Computed values

- Si(001) 2×1 surface without co-adsorbates, reaction SiH2Cl* → SiHCl* + H* (decomposition of an adsorbed fragment; the group's H moves to a surface Si atom that is three or more bonds from its site, and its Si atom bonds to a surface Si atom that is two bonds from its site) at the two atoms of one dimer (Si-SiH2Cl and Si-Cl), 2.36 nm² cell: r2SCAN+rVV10 (remark: a bare dimer is flat rather than buckled in some state) zero-point correction to the activation barrier -0.10 eV, zero-point correction to the reaction energy 0.01 eV